Q: What does DSH give for Mg<sub>3</sub>MoN<sub>4</sub> (Pmn2<sub>1</sub>) ((010) plane strained biaxially by +0.75%)?
A: The calculated E<sub>g</sub> (direct) is 5.163 eV.

Task: estimate the LC-ωPBE result for CoRh<sub>3</sub>As<sub>4</sub>S<sub>4</sub> (R3).
Answer: calculated E<sub>g</sub> (direct) 6.630 eV

Q: What does B3LYP give for PbMgZnSe<sub>3</sub> (P3m1)?
A: The calculated E<sub>g</sub> (direct) is 2.547 eV.

Task: estimate the DFT-LDA result for C6H8N8O8 (C2/m) (at 3 GPa).
Answer: calculated E<sub>g</sub> (direct) 1.235 eV

Q: What does HSE give for 2H-BaNiO3 (P63/mmc) (-1% biaxial strain in the (11-20) plane)?
A: The calculated E<sub>g</sub> (direct) is 3.239 eV, the energy relative to the unstrained structure is 2.121 meV per atom and the mean biaxial stress (tension positive) is -2.372 GPa.

Q: What does DD-r2SCANH give for Mg2Hg3S4Se (Imm2)?
A: The calculated E<sub>g</sub> (direct) is 1.594 eV.

Q: What does B1WC give for MgMo<sub>5</sub>Se<sub>8</sub> (F-43m)?
A: The calculated E<sub>g</sub> (direct) is 0.958 eV.

Task: estimate the r2SCAN+D3(BJ) result for As<sub>2</sub>SSe<sub>2</sub> (R-3m).
Answer: calculated E<sub>g</sub> (direct) 0.623 eV

Task: estimate the PBEsol+D3(BJ) result for C<sub>5</sub>H<sub>6</sub>N<sub>2</sub>O<sub>4</sub> (P-1).
Answer: calculated E<sub>g</sub> (direct) 3.174 eV

Q: What does rVV10 give for C5H8F4N2O (C2/c) (at 2 GPa)?
A: The calculated E<sub>g</sub> (direct) is 3.594 eV.

Q: What does HSE06+D3 give for BTe<sub>3</sub>O<sub>3</sub>F<sub>15</sub> (P6<sub>3</sub>/m) ((0001) plane strained biaxially by +3%)?
A: The calculated E<sub>g</sub> (direct) is 6.472 eV, the energy relative to the unstrained structure is 0.854 meV per atom and the mean biaxial stress (tension positive) is 0.840 GPa.

Q: What does TASK give for CdPb2ZnO4 (Imm2)?
A: The calculated E<sub>g</sub> (direct) is 2.557 eV.